DFT results

Task: estimate the HSE12 result for Al3 Ge2 Ni1 Ru4 (C2/m) (remark: doubtful: it includes the strain energy of another functional's geometry).
Answer: ΔH_mix relative to Ru₄NiGe₅ (C2/m) and Ru₄NiAl₅ (C2/m) -111.9 meV atom⁻¹